Calculated properties

Calculations on Ca2Mg [I4/mmm] with DFT (r2SCAN) yield an average Bader volume per Ca atom of 22.0 Å³ and an average Bader volume per Mg atom of 62.2 Å³. With DFT (r2SCAN), we obtain for Y4Co2InGe4 [C2/m] a per-atom electron population of the occupied In(5p) states of 2.1, an occupied In 5p band center relative to the Fermi level of -2.78 eV, a per-atom electron population of the occupied Ge(4s) states of 1.3, an occupied Ge 4s band center relative to the Fermi level of -8.98 eV, a per-atom electron population of the occupied Ge(4p) states of 3.1 and an occupied Ge 4p band center relative to the Fermi level of -2.93 eV. With r2SCAN shifted to the HSE06 gap, we obtain for Cu3B6O12·H2O [Fdd2] a direct absorption onset at α = 1 μm⁻¹ of 4.07 eV, a computed excess of the optical onset over the energy gap of 0.14 eV, a direct absorption onset at α = 10 μm⁻¹ of 4.22 eV, an α_direct at λ = 589 nm of 0.00 per μm and an ideal solar cell efficiency for a 0.5 μm thick absorber with direct absorption only of 0.0 %. With DFT (r2SCAN), we obtain for Cu5LaSi3 [Cmcm] a per-atom electron population of the occupied Si(3p) states of 3.3 and an occupied Si 3p band center relative to the Fermi level of -3.57 eV. With DFT (r2SCAN), we obtain for Mo3Nb2Ti3 [Immm] a density of electronic states at εF of 1.27 per eV per atom. With DFT (r2SCAN), we obtain for CuGaSc [P-62m] a V/N of 16.1 Å³ per atom. Calculations on C12H16AgBF4N4O2 [P-4] with r2SCAN+rVV10 yield a per-atom electron population of the occupied O(2p) states of 4.6, an occupied O 2p band centre relative to the VBM of -3.36 eV, a per-atom electron population of the occupied N(2p) states of 3.6, an occupied N 2p band centre relative to the VBM of -3.54 eV, a per-atom electron population of the occupied H(1s) states of 0.7 and an occupied H 1s band centre relative to the VBM of -5.09 eV. Calculations on AgGa2Sc6 [P42/mnm] with DFT (r2SCAN) yield an average Bader volume per Sc atom of 15.7 Å³, an average Bader volume per Ag atom of 28.1 Å³ and an average Bader volume per Ga atom of 32.9 Å³. Calculations on La4Si3 [I-43d] with DFT (r2SCAN) yield an imaginary part of the dielectric constant due to interband transitions at 0.5 eV of 23, an imaginary part of the dielectric constant due to interband transitions at 0.75 eV of 39, an imaginary part of the dielectric constant due to interband transitions at 1 eV of 29, an imaginary part of the dielectric constant due to interband transitions at 1.25 eV of 23, an imaginary part of the dielectric constant due to interband transitions at 1.5 eV of 19 and an imaginary part of the dielectric constant due to interband transitions at 2 eV of 15. With DFT (r2SCAN), we obtain for SrMgAu2 [Pnma] a DOS(EF) (with SOC) of 0.42 per eV per atom. Calculations on KSrFeCmO6 [F-43m] with r2SCAN+U yield a ratio of absorption cross-section to particle volume for a small sphere suspended in water at wavelengths of 400 to 700 nm of 25 μm²/μm³ and a ratio of absorption cross-section to particle volume for a small sphere suspended in water at wavelengths of 700 to 1350 nm of 5.7 μm²/μm³. With r2SCAN+rVV10, we obtain for Ag2BiCl6Rb [R3] a computed direct gap Eg^dir of 2.92 eV and a computed band-gap energy (incl. SOC) of 2.02 eV.